Calculated properties

wurtzite AlN [P63mc], W on Al's site, charge +2, spin 1/2, about Cs symmetry, nucleus: W with 4 N at 1.90 to 1.96 Å, part of the defect and with the most spin; r²SCAN on HSE06 geometries; Voronoi spin population of the atom 0.693 electrons
ordered Mg0.5Zn0.5O [Pmc21], Cd atom occupying a Mg lattice site (Cd_Mg), atomically ordered alloy; r²SCAN with HSE06 band edges + a polaron self-interaction correction (remark: may be too deep; the host's gap may be too narrow); donor level (+1/0) above E_v 0.29 eV; donor ionization energy (+1/0) 3.58 eV
N2O* → N2* + O* on Ir(111) precovered with 7.8 Cl/nm², supercell area of 1.03 nm²; harmonic transition-state theory on rev-vdW-DF2 (remark: this method missed its lab check on clean surfaces' barriers; the layer rearranges into a higher form than its reference, and a lower one may exist; the search may have missed a lower arrangement of the layer); log₁₀ of the forward rate constant k_f (s⁻¹) at 200 °C 6.4; log₁₀ of the forward rate constant k_f (s⁻¹) at 300 °C 7.0; log₁₀ of the forward rate constant k_f (s⁻¹) at 400 °C 7.5; log10 of the reverse rate constant in s⁻¹ at 300 °C, per site at unit coverages -3.3; log10 of the reactive uptake coefficient at 300 °C, excluding site blocking by the layer -5.9
alpha-quartz GeO2 [P3121], Mn on Ge's site; r²SCAN with HSE06 band edges (remark: this method missed its lab check on levels); ZPL energy for electron capture by the +1 charge state 3.02 eV; relaxation energy for electron capture in charge state +1 1.16 eV; average phonon energy for electron capture in charge state +1 90 meV; classical barrier for electron capture by multiphonon emission at a center of charge +1 0.75 eV; photoluminescence linewidth at 300 K for recombination of a conduction-band electron with the defect in charge state +1 0.78 eV